Computed values

At the PBEsol level, SmTaO4 in C2/c shows a Hubbard-I promotion energy of an f electron into empty conduction states of 7.2 eV.
At the PBEsol level, the erbium cobalt silicide ErCoSi2 in Cmcm shows a Hubbard-I promotion energy of an f electron into empty conduction states of 4.6 eV.
According to PBEsol, B2 YbAg has a Hubbard-I promotion energy of an f electron into empty conduction states of 0.2 eV.
According to PBEsol, Cs2LiCeCl6 in Fm-3m has a Hubbard-I promotion energy of an f electron into empty conduction states of 3.7 eV.
At the PBEsol level, Yb2P in R-3m shows a Hubbard-I promotion energy of an f electron into empty conduction states of 0.2 eV.